Computed values

1. C in Fd-3m, platinum at a substitutional site, charge -2, spin 1, about C3v symmetry, nucleus: C with 3 C at 1.47 to 1.50 Å and 1 Pt at 1.89 Å, 1.89 Å from the atom with the most spin, mean of 3 alike: HSE06 hybrid DFT (remark: the ground state is unsure) A_iso(¹³C) 12.6 MHz, ¹³C anisotropic hyperfine parameter b (A∥ = a + 2b) 13.4 MHz, Voronoi spin population of the atom 0.224 electrons, s contribution to the site's PAW-sphere spin magnetisation 0.008 electrons, p-projected spin magnetization within the atom's PAW sphere 0.143 electrons
2. OH-terminated α-cristobalite SiO2(101) bearing 4.9 single Si–OH groups per square nanometer, C atom (in C5H14OSbSiTe; bonded to 2 H, O and C) of the adsorbed product of the step O-Sb(OEt)2* + Te(SiMe3)2 → O-Sb(OEt)(Te(SiMe3))* + SiMe3(OEt) (earlier: Sb(OEt)3 binds at O-H and loses OEt as EtOH), areal coverage of 0.61 per square nanometer: r2SCAN ΔSCF on r2SCAN+rVV10 geometries (remark: not checked against measurements; the product may have lower forms) initial-state part of the C 1s shift (relative to C bonded to 2 H, O and C in gaseous Sb(OEt)3) 0.73 eV
3. pre-reactive complex of the abstraction Ga(C2H5)3 + Cl → Ga(C2H4)(C2H5)2 + HCl in the gas phase, 2S+1 = 2: PBE0-D3(BJ)//ωB97X-D3(BJ) (remark: not checked against measurements) ΔH(298 K) relative to separated reactants -215.3 kJ mol⁻¹
4. initially bare MgO(100), after replacing 5.7 O per nm² by S, reaction O(surface) + H2S(g) → S(surface) + H2O(g), 1.41 nm² cell: RPBE//r2SCAN+rVV10 (remark: not checked against measurements; a rebuilt layer, which a real surface needn't reach) cumulative average reaction energy up to this coverage, starting from zero 0.63 eV, mean reaction energy between 2.8 nm⁻² and this coverage 0.85 eV
5. amorphous oxide of In and Ga in the atomic ratio 1:5, Ga atom (bonded to 4 O; to 5 O without the defect; 2.18 Å from the defect) at an O vacancy with two H 4.2 and 7.2 Å away (charge +2; as one H on metal and a hydroxyl; the missing O was bonded to 3 Ga; the metals nearest to the vacant site are Ga at 1.9 Å, Ga at 2.2 Å, Ga at 2.3 Å, Ga at 3.0 Å and Ga at 3.0 Å): LAK on r2SCAN geometries (remark: such values missed their lab check; a learned potential made the glass) quadrupole interaction constant C_Q of the ⁷¹Ga nucleus -13.7 MHz
6. TiSi2 in Cmcm, Sb on Ti's site, rich limits set by the pure elements or spontaneous vacancies, ignoring other compounds: optB86b-vdW on r2SCAN geometries (remark: not checked against measurements) solution energy of Sb under Ti-rich conditions, relative to bulk Sb 6.16 eV, solution energy of Sb under Si-rich conditions, relative to bulk Sb 4.46 eV
7. wurtzite GaN in P63mc, complex of an iron-on-gallium substitution and a phosphorus-on-nitrogen substitution, charge +1, spin 2, about C3v symmetry, nucleus: Ga with 4 N at 1.94 to 1.99 Å, 4.76 Å from the atom with the most spin: DD-PBE0 on HSE06 geometries (remark: may be spin-contaminated) ⁶⁹Ga quadrupole coupling constant 11.4 MHz, Voronoi spin population of the atom 0.002 electrons
8. bare (10-10) surface of AlN, ordered monolayer of the amine C4H11N (R-NH2 → RNH2*, R = butyl), 2-molecule cell, 4.32 molecules/nm²: rev-vdW-DF2 (remark: not checked against measurements; protons moved, so the layer isn't quite the equation's product) monolayer formation energy per molecule from the uncoated substrate and the vapor (negative values favorable) -2.69 eV, energy change per unit area on reaction of the gas with the uncoated surface (negative if energy is released) -11.6 eV/nm²
9. the reaction CH2C* → CH2* + C* on D023-ZrAl3(110): non-spin-polarized r2SCAN+rVV10//rev-vdW-DF2 (remark: the same calculation in rev-vdW-DF2 missed its lab check; these minima needn't be the lowest) intrinsic forward barrier from the minimum immediately before the transition state 1.220 eV, E_a,rev from the local minimum directly following the TS 1.340 eV
10. β-Si3N4(0001) with surface densities of 6.0 nm⁻² for NH2 and 6.0 nm⁻² for NH, band of the C-C stretch of CH2 bonded to C and Si (mixed with the C-C stretch of CH3 bonded to C; rock of CH3 bonded to C; the lower in wavenumber of 2 such; one mode per cell) at the reacting site after the step N-H* + Si(nPr)(OMe)3 → N-Si(nPr)(OMe)2* + MeOH, supercell cross-section 1.5 nm²: rev-vdW-DF2 (remark: the product may have lower forms) ⟨d⟩ of the stretching bonds 1.535 angstrom
11. amorphous oxide of In and Zn in the atomic ratio 1:1, In atom (bonded to 6 O; 3.81 Å from the defect) at interstitial H (charge -1; as H on metal; nearest metals Zn at 1.6 Å, In at 2.0 Å, Zn at 2.4 Å, Zn at 2.7 Å and Zn at 3.1 Å): r2SCAN meta-GGA (remark: not checked against measurements; a learned potential made the glass; usually not the lowest form at this charge; includes a lasting rearrangement of the glass; without the cell's charged background, about 0.2 eV higher per unit of positive charge; with the core hole its sign may differ) initial-state contribution to the In 1s binding energy shift from the average over In atoms in the defect-free film -0.42 eV, initial-state contribution to the In 1s binding energy shift, referenced to the same atom with no defect present -0.04 eV
12. HfO2(-111) (monoclinic, hydroxylated, 2.3 terminal OH nm⁻² + 2.3 bridging OH nm⁻²), C atom (in C5H7O2; bonded to 3 H and C; one of 2 alike) of reacted acetylacetone (enol) (split into C5H7O2 (on Hf) and H (on O)), areal coverage of 0.76 per square nanometer: PBEsol ΔSCF on r2SCAN+rVV10 geometries (remark: not checked against measurements; other products may be lower) core-level shift of C 1s with respect to the C bonded to 3 H and C in gaseous acetylacetone, averaged over 2 such atoms -0.72 eV
13. amorphous In-Ga-Zn oxide (In:Ga:Zn = 3:1:2), O atom (of a hydroxyl; neighbours Ga at 1.86 Å (which has 5 O), In at 2.11 Å (6 O); H at 1.015 Å; 1.01 Å from the defect) at interstitial H (charge +1; as a hydroxyl; nearest metals Ga at 2.3 Å, In at 2.7 Å, In at 2.7 Å, In at 2.9 Å and In at 2.9 Å): r2SCAN meta-GGA (remark: such values missed their lab check; a learned potential made the glass; includes a lasting rearrangement of the glass) ¹⁷O quadrupolar coupling constant C_Q 5.76 MHz, EFG asymmetry parameter η 0.48
14. elementary step cyclo[C(CF3)CHC(CF3)OSiHO]* → SiHOC(CF3)(CHC(CF3)(O))* on the Ir(111) surface: optB88-vdW//rev-vdW-DF2 (remark: the same calculation in rev-vdW-DF2 missed its lab check) E_TS − E_IS, with the adsorbed reactant as initial state 0.79 eV
15. aqueous-phase rupture of the Si-H bond of the Si model Si(SiH3)F2-H by HF2⁻ accompanied by NH4⁺, 3 additional explicit water molecules, 1 M preassociated etchant, associative pathway: ωB97M-V/SMD//B3LYP-D4 (remark: this method missed its lab check) gas-phase electronic energy term in the Gibbs free energy barrier ΔG‡ at 25 °C 114.5 kJ mol⁻¹, continuum solvation contribution to the Gibbs energy of activation at 25 °C -78.7 kJ mol⁻¹, ZPE part of the Gibbs barrier (25 °C) -3.6 kJ mol⁻¹, thermal contribution to the activation enthalpy (excluding zero-point energy) at 25 °C -3.6 kJ mol⁻¹, entropy term (-TΔS) of the free energy barrier at 25 °C 8.9 kJ mol⁻¹
16. zinc-doped c-BN (F-43m) (Zn on 3.12% of B sites, 2.7×10²¹ Zn atoms per cm³), periodic dopants in charge state q = 0, undoped lattice parameters from r2SCAN, w/o SOC: TASK on r2SCAN geometries (remark: not checked against measurements; its carriers are neither clearly free nor bound; the valence band edge is ill-defined) calculated mean energy of the in-gap dopant band (majority spin, VBM = 0) 0.10 eV, calculated lower edge of the majority-spin in-gap impurity band relative to the VBM -0.06 eV, calculated top of the spin-up (majority) in-gap impurity band, referenced to the valence band top 0.32 eV, fractional occupancy f of the majority-spin impurity band within the gap 97 %, proportion of the impurity-induced majority-spin gap states residing on zinc 15 %, proportion of the impurity-induced majority-spin gap states on the zinc atom's nearest neighbours 33 %
17. Si0.5Ge0.5(100)-(2×1):H (one H per dimer atom), etch step (*Ge)(*Si)Ge(OH)2 + H2O(g) + H2O(g) → (*Si)Ge(OH)3 + *GeH + H2O(g) (H2O breaking the Ge-Ge back bond, with a second H2O as the proton's relay; once the site has reacted with 1 H2O), at the Ge whose 2.44 Å bond ruptures, initially bound to O at 1.79 and 1.80 Å, Si at 2.40 Å and Ge at 2.44 Å, lateral cell area 1.22 nm²: transition-state theory on rev-vdW-DF2//r2SCAN+rVV10 (remark: r2SCAN+rVV10 missed its lab check on barriers; one random arrangement of the alloy) log10 of the rate constant in s⁻¹ for reaction from the adsorbed state at 25 °C -22.9, log10 of the rate constant in s⁻¹ for reaction from the adsorbed state at 250 °C -8.2, log10 of the rate constant in s⁻¹ for reaction from the adsorbed state at 600 °C -0.3
18. a free-standing (101) film of 6 cation layers cut from tetragonal (P42/nmc) ZrO2, indexed on a 3.6 × 3.6 × 5.2 Å cell, with 2 H2O taken up on each face, doped with 1 Si for Zr per 45 Å² cell, dopants in the second cation layer: r2SCAN+rVV10 (remark: this method missed its lab check) energy change on moving Si from the middle of the film to this site (negative if favorable) -0.453 eV per Si
19. Si–Si bond rupture by HF in an aqueous medium for silicon modeled as SiH3-SiH3, with 6 extra explicit water molecules and 1 M etchant, via an associative route: LC-ωPBE-D3(BJ)/SMD//B3LYP-D4 (remark: this method missed its lab check; the change with temperature is unreliable) base-10 logarithm of the per-bond Eyring rate in s⁻¹ at 80 °C and an etchant concentration of 1 mol L⁻¹ -4.7
20. the gas-phase oxidative addition IrCp(CO) + Cl2 → IrCpCl2(CO): ωB97X-D3(BJ) length of the broken Cl–Cl bond at the product geometry 3.28 angstrom, product Mayer bond order (MBO) for the broken Cl–Cl bond 0.00, d(Ir-Cl), shorter new bond, product 2.34 angstrom, Mayer BO of the shorter new Ir-Cl bond in the product 0.81, Ir-Cl distance of the longer new bond in the product 2.35 angstrom, product Ir-Cl Mayer bond order, longer of the new bonds 0.81
21. gaseous In(CF3), name: (trifluoromethyl)indium: binary-encounter-Bethe (BEB) theory on G0W0 levels//ωB97X-D3(BJ) (remark: not checked against measurements) electron-impact total ionization cross section (TICS) at 10 eV 0.178 Å², electron-impact total ionization cross section (TICS) at 12 eV 0.477 Å², electron-impact total ionization cross section (TICS) at 15 eV 1.05 Å², electron-impact total ionization cross section (TICS) at 20 eV 2.50 Å², electron-impact total ionization cross section (TICS) at 30 eV 5.16 Å², electron-impact total ionization cross section (TICS) at 50 eV 8.07 Å²
22. amorphous oxide of In and Zn in the atomic ratio 1:2, O atom (of a hydroxyl; neighbours Zn at 1.89 Å (which has 4 O), Zn at 1.94 Å (4 O), Zn at 2.05 Å (4 O); H at 1.060 Å; 1.06 Å from the defect) at interstitial H (charge +1; as a hydroxyl; nearest metals Zn at 2.4 Å, Zn at 2.4 Å, Zn at 2.5 Å, Zn at 2.6 Å and In at 2.6 Å): r2SCAN meta-GGA (remark: not checked against measurements; a learned potential made the glass; without the cell's charged background, about 0.2 eV higher per unit of positive charge; with the core hole its sign may differ) initial-state contribution to the O 1s binding energy shift from the average over O atoms in the defect-free film 1.13 eV, initial-state contribution to the O 1s binding energy shift, referenced to the same atom with no defect present 1.12 eV
23. (001)-oriented monoclinic HfO2 on amorphous SiO2, Si atom (bonded to 3 O at 1.61 to 1.67 Å and 1 Si at 2.47 Å; 1.3 Å from the defect's centre; 5.0 Å into the amorphous SiO2 from the interface) at an O vacancy (charge 0; 4.9 Å into the amorphous SiO2 from the interface) in a stack: PBEsol ΔSCF on HSE06 geometries (remark: atoms' shifts narrowly missed their lab check; one small model of the interface; the frozen core made Si's shifts 12% too large in test molecules) Si 2p XPS peak shift toward higher binding energy from the average position inside the amorphous SiO2 before the defect is introduced -0.74 eV, initial-state term of the Si 2p XPS chemical shift, measured from the mean peak position within the amorphous SiO2 layer of the model without the defect -0.18 eV, final-state contribution to the Si 2p core-level shift relative to the mean line inside defect-free amorphous SiO2 -0.56 eV
24. yttrium aluminum garnet (Y3Al5O12), lead-on-yttrium substitution: r2SCAN with HSE06 band edges + a polaron self-interaction correction (remark: spin-orbit coupling matters here, and is left out; may be too deep; a charge may not be stable; the host's gap may be too narrow; this method missed its lab check) (0/-) charge transition level above the VBM 2.87 eV, (0/-) charge transition level below the CBM 3.39 eV
25. interstitial H near the interface of SiO2 on 4H-SiC(11-20), 6.8 Å into the 4H-SiC from interface 1, bonded to 1 C + 1 Si at charge +1, bonded to 4 Si at charge -1: HSE06 hybrid DFT (remark: one site in one model; its depth differs with its charge; this method missed its lab check; includes rebonding) ΔQ (+1/-1) 4.3 amu^½ Å
26. Ir segregant at the Σ3 (112)[1-10] STGB in bcc Mo, Mo substitutional site, 1.4 Å off the boundary plane, 1 solute/0.73 nm²: r2SCAN meta-GGA (remark: this method missed its lab check) segregation energy ΔE_seg from a bulk Mo substitutional site (negative if bound) -0.57 eV
27. monoclinic ZrO2 in P21/c, Hf on Zr's site next to interstitial O, charge +1, spin 1/2, about C1 symmetry, nucleus: Zr with 8 O at 2.10 to 2.30 Å, 2.19 Å from the atom with the most spin: DD-PBE0 on HSE06 geometries (remark: this charge is never the stable one; the isotropic part is numerically unsure by about 3 MHz; the isotropic part lacks core polarization) a_iso(⁹¹Zr) 8.65 MHz
28. gaseous FeI(CO)3, name: tricarbonyliodoiron: CCSD(T)//ωB97X-D3(BJ) (remark: not checked against measurements; a large triples correction; a ground state's spin is unsure) adiabatic ionization energy 7.91 eV
29. defect complex V_O + 2 H near the heterointerface of an amorphous HfO2 film on amorphous InGa3Zn2O8, 0.7 angstroms inside the InGa3Zn2O8 (amorphous) from interface 1: HSE06 hybrid DFT (remark: one site in one model; shallow levels aren't counted; the passivant doesn't stay bonded at the defect; includes a wider rearrangement of the stack) stable charge q between the valence and conduction band edges of a-InGa3Zn2O8 4 e
30. magnesium and molybdenum co-doped zinc blende AlN, 37.5 at.% Mg and 12.5 at.% Mo on the cation sublattice, no applied stress, one SQS realization with cell contents Al24Mg18Mo6N48: HSE06 on r2SCAN+rVV10 geometries (remark: this method missed its lab check) calculated energy band gap (counting any defect levels) 1.20 eV
31. OH on F-terminated TiN(111), with a full F layer occupying the next N layer's sites, coverage 1.08 per nm², reacted: split into O (on Ti) and HF (with F from the surface, unbound), 1 O-H bond opened: rev-vdW-DF2 (remark: not checked against measurements; an idealized termination; other products may be lower) reactive chemisorption energy, gas-phase reference (negative = exothermic) -3.86 eV
32. Ge-for-Al substitution at the Σ5 (310)[001] STGB of θ-CuAl2, Al substitutional site, 1.6 Å off the boundary plane, 1 solute/0.91 nm²: r2SCAN meta-GGA (remark: not checked against measurements) segregation energy E_seg (zero: solute substituting in bulk CuAl2, negative: bound) 0.07 eV